Computed values

r2SCAN+rVV10 run on fluorinated monoclinic HfO₂(001) with 7.6 bridging F/nm², after adsorption of 5.7 HF/nm², 1.05 nm² supercell (remark: a rebuilt layer, which a real surface needn't reach; the starting surface has a lower form) finished: highest occupied level of the slab (relative to vacuum) = -7.93 eV, lowest unoccupied level of the slab (relative to vacuum) = -3.29 eV
r2SCAN+rVV10 run on bare β-Si3N4(0001), etch step CH3F(g) → CH3 (on 1 N) + F (on 1 Si) (CH3F breaking its C-F bond), 1.50 nm² cell (remark: the surface is metastable, as it has a lower form) finished: highest occupied level of the slab (before the step, relative to vacuum) = -6.21 eV, lowest unoccupied level of the slab (before the step, relative to vacuum) = -3.33 eV, change in the cell's outward dipole (at the transition state, from the surface before the step) = 0.45 e Å